DFT results

Q: What does a learned potential, on a structure that it relaxed and DFT didn't give for C2 Ta1 Ti1 (space group No. 166) (partner: TiN(001), face: (1 0 4))?
A: The MLIP work of adhesion to TiN(001) (MLIP-relaxed structure, no DFT relaxation) is 3.78 J/m².